Simulation summary

| formula | symmetry | system | method | remark | result |
|---|---|---|---|---|---|
| wurtzite cadmium(II) selenide | P6_3mc | -0.8% biaxial strain in the (11-20) plane | Stillinger-Weber (force field) | - | strain energy 1.204 meV/atom; average in-plane normal stress (+ tensile, − compressive) -0.878 GPa |
| HgRb2SiSe4 | I-42m | - | PET-OMat-S (machine-learned potential) | - | c44 3.06 GPa; Poisson's ratio (Voigt–Reuss–Hill average) 0.336; polycrystalline longitudinal sound velocity 2.400 km s⁻¹; aggregate shear-wave velocity VS 1.193 km s⁻¹; Debye temperature from elastic constants 126.5 K |
| Mn-Co-In-Ga compound Mn2Co4In3Ga3 | I4/mmm | - | rVV10 | doubtful: it includes the strain energy of another functional's geometry | formation enthalpy 0.1 eV atom⁻¹ |
| Ga4In2PAs5 | Pmm2 | -1.2% uniaxial strain along [001] | r2SCAN meta-GGA | - | calculated smallest direct gap 0.750 eV |
| GaYCO | R-3m | -4.5% uniaxial strain along [1-100] | CHGNet 0.3.0 (machine-learned potential) | - | volume 14 A^3/atom |
| CdAgNaGeSe4 | I-4 | +1% uniaxial strain along [100], other dimensions held | GLLB-SC | - | calculated energy band gap 1.9 eV |
| Ga5PAs3Sb | R3m | +1.5% uniaxial strain along [11-20] | PET-OMat-S (machine-learned potential) | without LO-TO splitting | maximum zone-center phonon frequency (no LO-TO splitting) 336 cm-1 |
| SiS | Cmc21 | +3% biaxial strain in the (010) plane, other dimensions held | OFR2 | doubtful: the gap is so narrow that the bands may be crossed or inverted | calculated smallest direct gap 0.186 eV |
| zinc blende germanium carbide | - | - | HSE06 hybrid DFT | - | calculated energy band gap 2.4 eV |
| V-Pb compound V5Pb | Cmmm | - | HSE06 hybrid DFT | - | volume 15 A^3/atom |
| Bi2N (bismuth nitride) | I4_1/amd | - | r2SCAN meta-GGA | - | volume 21 A^3/atom |
| W-Rh compound W3Rh | Pm-3n | - | DFT (PBEsol) | - | lowest q = 0 optical phonon frequency ν_opt (minus sign if imaginary) 84.83 cm-1 |